Computed values

compound & symmetry & functional & remark & mixing enthalpy with respect to Fm$\bar{3}$m CdF$_2$ and Fm$\bar{3}$m MgF$_2$ [meV/atom] \\
\hline
MgCdF4 & P4/mmm & LDA & doubtful: it includes the strain energy of another functional's geometry & 31.50 \\